Task: estimate the LDA result for polar orthorhombic (Pca21) HfO2 with Al on 12.5% of the cation sites, Ge on 6.25% of the cation sites and compensating vacancies on 3.12% of the O sites (stress-free, one quasi-random Hf26Al4Ge2O62 cell, single domain, axis 1 the long one and 3 along the polarization as counted from fluorite) (remark: not checked against measurements; the polar phase is strongly distorted).
Answer: stiffness matrix element C44 68 GPa, stiffness matrix element C55 48 GPa and stiffness matrix element C66 77 GPa